Within HSE06 hybrid DFT, substitutional In on the B site (In(B)) in zincblende BP (space group F-43m) (remark: this charge state isn't settled) is found to have a shortest In–P separation, defect charge +1 of 2.29 Å, an In off-site displacement, q = +1 of 0.06 Å, a shortest In–P separation, defect charge 0 of 2.29 Å and an In off-site displacement, q = 0 of 0.05 Å.